Calculated properties

With PET-MAD-S 1.6 (machine-learned potential), we obtain for a neutral Al vacancy (VAl) (5-fold site) in CaPtPdAl<sub>2</sub> (space group P4/nmm) (30-atom cell, from the pure elements) a defect formation enthalpy ΔH<sub>f</sub> of 1.82 eV.

Calculations on Rb<sub>2</sub>NbSeCl<sub>5</sub> (space group I4mm) with r2SCAN meta-GGA yield a unit-cell edge length a of 7.139 angstrom and a unit cell dimension c of 10.31 angstrom.

With HSE06 hybrid DFT, we obtain for MgMo4Ir5 (space group P4/mmm) a theoretical band-gap energy of 0.00 eV.

With r2SCAN meta-GGA, we obtain for Sn substituting for Bi in Pd6BBi2 (space group Fm-3m) (1 in 8) an average DOS within approximately ±0.4 eV of the Fermi level of 0.553 states/eV per atom.

Calculations on K<sub>2</sub>OsO<sub>2</sub>Cl<sub>4</sub> (101) (space group I4/mmm) (5.4 Å film) with DFT-LDA (remark: doubtful: it includes the strain energy of another functional's geometry) yield a γ<sub>surf</sub> of 0.14 J/m².

Calculations on Cu substituting for Ni (CuNi) in delta-Al<sub>3</sub>Ni<sub>2</sub> (1 in 18) with r2SCAN meta-GGA yield an average DOS within approximately ±0.4 eV of the Fermi level of 0.246 states/eV per atom.

With PBEsol+SOC, we obtain for a neutral Np vacancy (VNp) in NpAl<sub>2</sub> (space group Fd-3m) (24-atom cell) an average DOS within approximately ±0.4 eV of the Fermi level of 1.643 states/eV per atom, a total spin moment per cell of 25.58 μB, a maximum atom-resolved spin moment of 3.407 μB and a largest magnitude of the atomic orbital moment μ<sub>L</sub> of 2.963 μB.

Calculations on UAsS (100) (space group P4/nmm) (9.5 Å film) with DFT (PBEsol) yield a γ<sub>surf</sub> of 1.34 J/m².